Simulation summary

| Compound | Symmetry | Case | Functional | Remark | Result |
|---|---|---|---|---|---|
| MgCdS₂ | P3m1 | ε = -3% along [11̄00], all other strain components zero | CHGNet 0.3.0+D3(BJ) (machine-learned potential) | - | E(ε) − E(0) 5.001 meV atom⁻¹; longitudinal stress in uniaxial tension (+) or compression (−) -2.138 GPa |
| KSeO2F | P21/m | +1.6% uniaxial strain along [100] | r²SCAN | - | E(ε) − E(0) 0.573 meV atom⁻¹; longitudinal stress in uniaxial tension (+) or compression (−) 0.612 GPa |
| Ga₂AlNP₂ | Imm2 | under biaxial strain of -1% in the (001) plane | r²SCAN | - | E(ε) − E(0) 1.917 meV atom⁻¹; direction-averaged in-plane stress σip (positive for tension) -1.843 GPa |
| Zn₃CdO₂S₂ | C2 | under biaxial strain of +2% in the (001) plane | r²SCAN | - | E(ε) − E(0) 4.487 meV atom⁻¹; direction-averaged in-plane stress σip (positive for tension) 2.196 GPa |
| MgZn3Te4 | P-43m | -3% biaxial strain in the (110) plane | r²SCAN | - | E(ε) − E(0) 14.42 meV atom⁻¹; direction-averaged in-plane stress σip (positive for tension) -2.594 GPa |
| La₂AsTe | R3̄m | under biaxial strain of -0.5% in the (112̄0) plane | PET-OMat-S (machine-learned potential) | - | E(ε) − E(0) 0.530 meV atom⁻¹; direction-averaged in-plane stress σip (positive for tension) -0.540 GPa |
| cubic antiperovskite Sr₃SnO | - | under biaxial strain of +2.4% in the (001) plane | HSEsol | - | E(ε) − E(0) 11.55 meV atom⁻¹; direction-averaged in-plane stress σip (positive for tension) 2.518 GPa |
| Cd₂Zn₂S₃Te | R3m | -3% biaxial strain in (0001), no Poisson relaxation | MACE-MPA-0 (machine-learned potential) | - | E(ε) − E(0) 15.10 meV atom⁻¹; direction-averaged in-plane stress σip (positive for tension) -3.423 GPa |
| Sn₃Ge₂S₁₀ | P3̄m1 | under biaxial strain of -2.4% in the (0001) plane | rev-vdW-DF2 | - | E(ε) − E(0) 11.94 meV atom⁻¹; direction-averaged in-plane stress σip (positive for tension) -3.817 GPa |
| CaLaPd₂As₂ | P3̄m1 | uniaxial strain ε = +3.6% along [112̄0] | r2SCAN+D3(BJ) | doubtful | E(ε) − E(0) 8.552 meV atom⁻¹ |
| CdHg₃Te₄ | Amm2 | sheared by +3.6% between the [001] and [100] axes | r²SCAN | - | E(ε) − E(0) 2.683 meV atom⁻¹; shearing stress (τ) 0.698 GPa |
| trihafnium tetranitride (Hf₃N₄) | C2/m | under biaxial strain of -1.5% in the (001) plane | r²SCAN | - | E(ε) − E(0) 7.955 meV atom⁻¹; direction-averaged in-plane stress σip (positive for tension) -6.598 GPa |
| Sn₂TiS₂Se₄ | P3̄m1 | +3% biaxial strain in (0001), no Poisson relaxation | MACE-MPA-0+D3(BJ) (machine-learned potential) | - | E(ε) − E(0) 17.15 meV atom⁻¹; direction-averaged in-plane stress σip (positive for tension) 3.713 GPa |
| wurtzite boron monophosphide | - | ε = +3% along [112̄0], all other strain components zero | GGA-PBEsol | - | E(ε) − E(0) 12.48 meV atom⁻¹; longitudinal stress in uniaxial tension (+) or compression (−) 11.37 GPa |
| K₂MnCl₄Br₂ | I4/mmm | under biaxial strain of +1.2% in the (001) plane | MACE-MPA-0 (machine-learned potential) | - | E(ε) − E(0) 0.512 meV atom⁻¹; direction-averaged in-plane stress σip (positive for tension) 0.236 GPa |
| Ag₂TeI₄ | I4/m | under biaxial strain of +1.6% in the (100) plane | GFN1-xTB (tight binding) | - | E(ε) − E(0) 1.739 meV atom⁻¹; direction-averaged in-plane stress σip (positive for tension) 0.475 GPa |
| A15 Mo₃Sn | Pm3̄n | under biaxial strain of +1.6% in the (110) plane | PET-MAD-S 1.6 (machine-learned potential) | - | E(ε) − E(0) 9.149 meV atom⁻¹; direction-averaged in-plane stress σip (positive for tension) 5.455 GPa |
| InAl3Sb4 | P3m1 | +3% biaxial strain in the (11-20) plane | r2SCAN+D3(BJ) | - | E(ε) − E(0) 18.69 meV atom⁻¹; direction-averaged in-plane stress σip (positive for tension) 3.184 GPa |
| silver tantalate (AgTaO₃) | C2/m | under biaxial strain of +1.6% in the (010) plane | GGA-PBEsol | - | E(ε) − E(0) 3.949 meV atom⁻¹; direction-averaged in-plane stress σip (positive for tension) 2.720 GPa |
| cubic zinc telluride | - | uniaxial strain ε = +1.6% along [111] | GGA-PBEsol | - | E(ε) − E(0) 1.651 meV atom⁻¹; longitudinal stress in uniaxial tension (+) or compression (−) 1.264 GPa |
| Hf₂N₂S | P3̄m1 | uniaxial strain ε = +2.25% along [0001] | N12 | - | E(ε) − E(0) 4.694 meV atom⁻¹; longitudinal stress in uniaxial tension (+) or compression (−) 5.176 GPa |
| LaBiAl₂O₆ | Imm2 | uniaxial strain ε = -1.5% along [100] | r²SCAN | - | E(ε) − E(0) 2.464 meV atom⁻¹; longitudinal stress in uniaxial tension (+) or compression (−) -4.855 GPa |
| Rh | P63/mmc | +2% biaxial strain in the (0001) plane | PET-OMat-S (machine-learned potential) | - | E(ε) − E(0) 15.15 meV atom⁻¹; direction-averaged in-plane stress σip (positive for tension) 8.278 GPa |
| Rh2O3(II)-type gallium sesquioxide | - | under biaxial strain of +2% in the (100) plane | PET-OMat-S+D3(BJ) (machine-learned potential) | - | E(ε) − E(0) 7.137 meV atom⁻¹; direction-averaged in-plane stress σip (positive for tension) 5.748 GPa |